Formula	Case	Functional	Remark	¹⁷O quadrupole coupling constant (C_Q) [MHz]	EFG asymmetry parameter η
amorphous InGaZnO₄ cooled from the melt at 270 K/ps	O atom (bonded to 1 In, 1 Ga and 2 Zn; 3.59 Å from the defect) at an O vacancy (charge +2; the missing O was bonded to 1 In and 2 Ga; nearest metals Ga at 2.1 Å, In at 2.2 Å, Ga at 2.4 Å, Zn at 3.0 Å and Ga at 3.0 Å)	r²SCAN	such values missed their lab check; a learned potential made the glass; includes a lasting rearrangement of the glass	-2.85	0.89